## BaPdGe3 (I4mm)
MS-B86bl results
cell volume per atom: 21.7 Å^3/atom

## HgZn$_{5}$S$_{6}$ (C222, orthorhombic)
Stillinger-Weber (force field) results
lowest zone-centre optic mode frequency (negative when imaginary): 81.93 cm⁻¹